[DFT (r2SCAN)] hafnium gold aluminum carbide Hf4AuAlC2 in P-6m2: imaginary dielectric function ε2 (interband only) at 0.5 eV = 34, imaginary dielectric function ε2 (interband only) at 0.75 eV = 31, imaginary dielectric function ε2 (interband only) at 1 eV = 33, imaginary dielectric function ε2 (interband only) at 1.25 eV = 18, imaginary dielectric function ε2 (interband only) at 1.5 eV = 19, imaginary dielectric function ε2 (interband only) at 2 eV = 11
[DFT (r2SCAN)] Ta7P4 in C2/m: minimum Ta–P interatomic distance = 2.43 angstrom
[DFT (r2SCAN)] intermetallic Pd5Cu4Au in P4/mmm: bulk modulus B = 172 GPa
[r²SCAN+U shifted to the HSE06 gap] ZnMnP2O7 in P21/c: long-wavelength index of refraction = 1.68, optical dielectric constant = 2.83, optical constant n at 589 nm = 1.70, Δn (long-wavelength limit) = 0.033, birefringence at 589 nm = 0.035, Abbe value = 69
[r²SCAN+rVV10] GeSeS in Pmm2: hole density-of-states effective mass = 2.4 m_e, valence band effective density of states Nv at room temperature = 9.1e+19 cm^-3, energy spacing of the two uppermost valence bands = 1.76 eV
[r²SCAN+rVV10 shifted to the HSE06 gap] C6H7ClN2O3 in P21/c: photon energy at which the direct absorption coefficient reaches 1 μm⁻¹ = 3.19 eV, theoretical absorption onset relative to the band gap = 0.05 eV, photon energy at which the direct absorption coefficient reaches 10 μm⁻¹ = 4.32 eV, coefficient of direct absorption for 589 nm light = 0.00 per μm, ideal solar cell efficiency η (thickness L = 0.5 μm, direct absorption) = 2.7 %
[r²SCAN+rVV10] BPSe4 in I222: minimum B–Se interatomic distance = 2.07 angstrom, minimum P–Se interatomic distance = 2.21 angstrom
[DFT (r2SCAN)] orthorhombic Re2U: partial DOS of U 6d states at EF per eV and U atom = 0.35, partial DOS of U 5f states at EF per eV and U atom = 1.95, partial DOS of Re 5d states at EF per eV and Re atom = 0.50